First-principles data

HfCp2Cl2 adsorbed on bare β-Mo2N(001), coverage 0.69 per nm², intact by vdW-DF2 (remark: the surface is metastable, as it has a lower form; at best metastable, as a reacted form is lower in r2SCAN+rVV10) -> shortest adsorbate–surface Cl–Mo distance 2.63 Å
the gas-phase reaction BMe2(CF3) → BMe(CF3) + Me by PBE0-D3(BJ) -> R(B-C_LG) in the reactant, LG = leaving group 1.550 Å, overall Wiberg-Mayer bond order between the leaving ligand and the rest of the complex 1.06, relaxed force constant of the cleaved bond, before cleavage 392 N/m, net Bader charge on the leaving group in the reactant -0.63 e, De to unrelaxed fragments 504 kJ/mol
Si(001)-(2×1) with SB steps lacking rebonded edge atoms and H passivation away from the reaction site, reaction CH3* + H* → CH4(g) (recombinative desorption) at two neighbouring atoms of a step's edge (Si-CH3 and Si-H), cell cross-section 4.73 nm² parallel to the surface by RPBE//r2SCAN+rVV10 (remark: not checked against measurements; a state with two lone dangling bonds may have a lower, spin-polarized form; its electronic state is in doubt) -> reaction energy ΔEr to the isolated products 1.43 eV, energy of reaction to the adsorbed products (desorption not included) 1.53 eV, ΔE_des of the gaseous product -0.10 eV
cadmoselite (CdSe), Sn_Se, under the most favourable growth conditions for the dopant, Δμ_Sn = 0 eV and Δμ_Se = -1.45 eV relative to the elemental phases by r2SCAN+rVV10 with HSE06 band edges (remark: not checked against measurements) -> defect formation energy ΔHD,q (q = +2, EF = EV) 0.65 eV, defect formation energy ΔHD,q (q = +1, EF = EV) 1.25 eV, defect formation energy ΔHD,q (q = 0, EF = EV) 2.19 eV, defect formation energy ΔHD,q (q = -1, EF = EV) 3.63 eV, formation energy with the Fermi level at midgap 2.05 eV
NH3(ad) → NH2(ad) + H(ad) on EtCp/Ru(0001) (EtCp precoverage 1.9 × 10¹⁴ cm⁻²), 1.59 nm² of surface per periodic cell by r2SCAN+rVV10//rev-vdW-DF2 (remark: not checked against measurements) -> ΔEr (each adsorbed species calculated separately) -0.39 eV
a-InGaZnO4 (cooling rate 3 K/ps), O atom (neighbours Ga at 1.94 Å (which has 5 O), Ga at 1.99 Å (5 O), In at 2.24 Å (5 O), In at 2.30 Å (6 O); 1.74 Å from the defect) at an O vacancy (charge +2; the missing O was bonded to 3 Ga; nearest metals Ga at 1.7 Å, Ga at 2.1 Å, Ga at 2.7 Å, Ga at 2.7 Å and In at 3.3 Å), spectral broadening 1 eV, measured ZnO peak used as the energy calibration standard by LAK with a full core hole on r2SCAN geometries (remark: such values missed their lab check; a learned potential made the glass; includes a lasting rearrangement of the glass) -> O K-edge absorption threshold (taken at a cross-section of 0.25 Mb) 532.06 eV, E_centroid (O K-edge XAS, 528–548 eV) 538.83 eV, O K-edge NEXAFS peak position (1st of 2) 533.8 eV, O K-edge absorption peak energy (2nd of 2 peaks) 539.7 eV
a vacancy of Sn in free-standing monolayer SnS (puckered) by dielectric-dependent range-separated hybrid r2SCAN (remark: such values missed their lab check) -> (−2/0) transition level above the valence band 1.53 eV, (−2/0) transition level below the conduction band 1.55 eV, (0/-2) charge transition level relative to the vacuum level -4.14 eV
gas-phase dissociative electron attachment e⁻ + GeEtCl2 → GeCl2⁻ + C2H5 by B2GP-PLYP-D3(BJ)//ωB97X-D3(BJ) (remark: not checked against measurements) -> thermochemical threshold Eth(0 K) -0.25 eV
gaseous HCOOMe, name: methyl formate by ωB97M-V//ωB97X-D3(BJ) (remark: the ion is at best metastable) -> O 2p character of the excess-electron orbital in the fragmented anion 84 %, H 1s character of the excess-electron orbital in the fragmented anion 13 %, excess-electron orbital RMS radius, dissociated anion 1.3 Å
neutral C atom interacting with a neutral Fe atom in vacuum, lowest state identified, negative values mean the iron end is negative by scalar-relativistic r2SCAN -> μ(R = 1.4 Å) 1.78 D
TiSi2(001) (Strukturbericht C54, clean surface), Ga atom (bonded to 3 C, and to Si and Ti of the surface) of intact adsorbed GaMe3, adsorbed at an areal density of 0.64/nm² by r2SCAN ΔSCF on r2SCAN+rVV10 geometries (remark: not checked against measurements; the thin slab distorts; the surface is metastable, as it has a lower form; at best metastable, as a reacted form is lower) -> core-level Ga 2p3/2 binding-energy shift (relative to Ga bonded to 3 C in gaseous GaMe3, after adding the adsorbate-free surface's work function) -3.10 eV, initial-state part of the Ga 2p3/2 shift (relative to Ga bonded to 3 C in gaseous GaMe3, after adding the adsorbate-free surface's work function) -0.14 eV, final-state (screening) part of the Ga 2p3/2 shift (relative to Ga bonded to 3 C in gaseous GaMe3, after adding the adsorbate-free surface's work function) -2.96 eV
a-InGaZnO (In:Ga:Zn = 5:1:3), O atom (bonded to 1 In and 3 Zn; 3.63 Å from the defect) at interstitial H (charge -1; as a hydroxyl; nearest metals Zn at 2.6 Å, In at 2.6 Å, Zn at 3.0 Å, In at 3.0 Å and In at 3.2 Å) by LAK on r2SCAN geometries (remark: such values missed their lab check; a learned potential made the glass; it may ionize in a larger cell; metals trap two of the electrons, and in HSE06 such forms are almost never as stable as charge +1; includes a lasting rearrangement of the glass) -> ¹⁷O C_Q -2.44 MHz
bare α-Al2O3(0001), ordered monolayer of the thiol C6H5F9S (R-SH → RS* + H*, R = 1H,1H,2H,2H-perfluorohexyl, H* on a surface anion), 3.41 molecules per nm², 2 per cell by optB88-vdW on rev-vdW-DF2 geometries (remark: not checked against measurements) -> ΔE_rxn per molecule (vs uncoated surface + gas, negative if favourable) -2.34 eV
adatom of Ti on the S face of free-standing Janus 2H-WSSe monolayer by rev-vdW-DF2 (remark: not checked against measurements) -> binding energy of the free neutral atom to the sheet (positive if bound) 3.29 eV
neutral Mo atom interacting with a neutral Ir atom in vacuum, lowest-energy state found, zero impact parameter, as a function of c.m. collision energy by scalar-relativistic CCSD(T) (remark: not checked against measurements) -> turning-point distance for a collision energy of 300 eV 0.952 Å, turning-point distance for a collision energy of 1000 eV 0.723 Å, turning-point distance for a collision energy of 3000 eV 0.530 Å
F interstitial in amorphous In-Ga-O (In:Ga = 1:2), site where it relaxes to a fluoride ion in the -1 charge state, F coordinated to Ga (1.95 Å) and In (2.13 Å), Fermi level at the CBM, relative to ½F2 by r²SCAN (remark: a learned potential made the glass; not checked against measurements; one site in one model) -> defect formation energy, q = -1 -2.87 eV
amorphous In-Zn mixed oxide with a molar In-to-Zn ratio of 2:1, O atom (bonded to 3 In and 1 Zn; 3.72 Å from the defect) at interstitial H (charge -1; as a hydroxyl; nearest metals In at 2.5 Å, In at 2.8 Å, In at 2.8 Å, In at 3.1 Å and In at 3.4 Å) by LAK on r2SCAN geometries (remark: such values missed their lab check; a learned potential made the glass; metals trap two of the electrons, and in HSE06 such forms are almost never as stable as charge +1; includes a lasting rearrangement of the glass; the sign means little, as η is near 1) -> ¹⁷O C_Q -2.31 MHz
the gas-phase dissociative ionization e⁻ + WF(NH2) → WF⁺ + NH2 + 2 e⁻ by r2SCAN-D4//ωB97X-D3(BJ) (remark: not checked against measurements; a ground state's spin is unsure) -> thermochemical threshold Eth(0 K) 12.10 eV
CH2I2⁻(g, loosely bound complex) → CH2I⁻(g) + I(g) by ωB97M-V//ωB97X-D3(BJ) (remark: not checked against measurements) -> dissociation energy D_0 2.09 eV
Y3Zn11 [#71], r2SCAN-optimized geometry with lattice parameters a < b < c by LAK -> specific Sharvin conductance, (111) plane 0.527 ×10¹⁵ S/m²
post-reaction complex of the ligand exchange MoO2F2 + AlI3 → MoO2FI + AlFI2 in the gas phase, spin multiplicity 1 by PBE0-D3(BJ)//ωB97X-D3(BJ) (remark: not checked against measurements) -> relative enthalpy at 298 K (vs. separated reactants) -132.5 kJ/mol
polar o-ZrO2 co-doped on the cation sublattice with Al (3.12%) and Ta (3.12%), zero external stress, single Zr30AlTaO64 SQS cell, concerted ferroelectric switching by O migration across the cation layers via Pbcm by r2SCAN+rVV10 (remark: this method missed its lab check; real films switch at far lower fields) -> intrinsic coercive field from the maximum slope of the switching path, forward 12.6 MV/cm, backward-switching intrinsic Ec, from the steepest gradient of the energy–polarization path 12.8 MV/cm
wurtzite GaN with La on 8.33% of the cation sites, (0001) film at +1% biaxial strain, one quasi-random Ga44La4N48 cell by r²SCAN (remark: not checked against measurements) -> square of the thickness-mode electromechanical coupling factor kt 2.6 %
isolated GaN(0001) slab of 2 cation planes built from the P6_3mc wurtzite phase, bare, faces named by its polarization as cut by r2SCAN+rVV10 (remark: not checked against measurements; the film left that phase as it relaxed, and what it became depends on the search; the k-mesh can miss a band edge) -> surface ionization energy at the positive end of the polarization 5.73 eV, IP (P⁻ surface) 5.73 eV, electron affinity χ of the positively poled surface 2.77 eV, E_vac − E_CBM at the negative polar face 2.77 eV, calculated electronic band gap (counting any surface states) 3.0 eV